Calculated properties

Co4NiSi10 [I4/mmm], Ir_Co (site 2 of 2), 12.5% Ir doping | HSE | average DOS within approximately ±0.4 eV of the Fermi level 0.206 states/eV per atom
ScV3B8 [P6/mmm] | r²SCAN+rVV10 | average DOS within approximately ±0.4 eV of the Fermi level 0.294 states/eV per atom
D03 trimanganese silicide, Cu_Mn (next to 8 Mn), on 1 of 24 sublattice sites | GGA-PBEsol | average DOS within approximately ±0.4 eV of the Fermi level 1.098 states/eV per atom | spin polarization near EF 28.63 % | net spin magnetization integrated over the cell 17.82 μB | maximum site-projected spin moment 1.985 μB
BaZn2Al2Ga3 [Cm] | SOGGA11 | average DOS within approximately ±0.4 eV of the Fermi level 0.278 states/eV per atom
SrCaNiZn [R3m], neutral V_Zn, 28-atom supercell | vdW-DF2 | average DOS within approximately ±0.4 eV of the Fermi level 0.677 states/eV per atom
Zr2TaC2N [P3m1], Si_C (next to 3 Ta and 3 Zr), on 1 of 8 sublattice sites | r²SCAN | average DOS within approximately ±0.4 eV of the Fermi level 0.234 states/eV per atom
Sc5Ge3 [Fmmm], Zr_Sc (14-fold site), on 1 of 20 sublattice sites | r²SCAN | average DOS within approximately ±0.4 eV of the Fermi level 0.947 states/eV per atom
Ti2GaC MAX phase, Cl_C, on 1 of 8 sublattice sites | r²SCAN+SOC | average DOS within approximately ±0.4 eV of the Fermi level 0.413 states/eV per atom
ordered PtS0.2SeTe0.8 [P3m1], P_Se (site 2 of 5), on 1 of 15 sublattice sites | HSE06+D3(BJ) | average DOS within approximately ±0.4 eV of the Fermi level 0.217 states/eV per atom
1T-VSe2 [P-3m1], La substituting for V, 1 in 9 | HSE06+D3(BJ) (remark: doubtful: this method may have relaxed the cell to another structure than the given one) | average DOS within approximately ±0.4 eV of the Fermi level 0.160 states/eV per atom | spin polarization near EF 51.02 % | net spin magnetization integrated over the cell 12.96 μB | maximum site-projected spin moment 1.841 μB
Cu9Zn2Ge [P4/mmm] | MS-B86bl | average DOS within approximately ±0.4 eV of the Fermi level 0.290 states/eV per atom
Mg7In [C2/m], neutral N_i, 32-atom supercell | HSE | average DOS within approximately ±0.4 eV of the Fermi level 0.348 states/eV per atom
SrCo2PAs [I4mm] | BEEF-vdW | average DOS within approximately ±0.4 eV of the Fermi level 0.701 states/eV per atom | spin polarization near EF 19.43 % | maximum site-projected spin moment 0.343 μB
Sr2NiPt5Ga8 [Cm], middle dopant–dopant configuration | HSE | average DOS within approximately ±0.4 eV of the Fermi level 0.343 states/eV per atom
La2ScPdO6 [C2/m], neutral V_O (3-fold site), 30-atom supercell | r²SCAN+rVV10 (remark: doubtful: the average over energy may be far from the value at the Fermi level itself, and can even change the other way) | average DOS within approximately ±0.4 eV of the Fermi level 0.178 states/eV per atom
RhCo4 [P-6m2] | HSE (remark: doubtful: the cell isn't fully relaxed) | average DOS within approximately ±0.4 eV of the Fermi level 0.357 states/eV per atom | spin polarization near EF -28.42 % | maximum site-projected spin moment 2.312 μB